Simulation summary

DFT (r2SCAN) run on V₃Te in Pm3̄n, (110) surface plane finished: work function = 4.0 eV
DFT (r2SCAN) run on Ho₅S₄ in R3̄m, (0001) surface plane finished: work function = 3.8 eV
DFT (r2SCAN) run on CrTi₃Te₆ in C2/m, (311̄) surface plane finished: work function = 5.0 eV
DFT (r2SCAN) run on InIr₂O₆ in P2₁/m, (100) surface plane finished: work function = 5.9 eV